DFT results

Crystal & Symmetry & Method & Remark & Alloy formation enthalpy from the P4/mmm parent compounds RbMgH2F and RbMgH2Cl [meV per atom] \\
\hline
Mg2Rb2H4ClF & I4/mmm & PBEsol & doubtful: the cell and its end members may not have kept one structure & 19.59 \\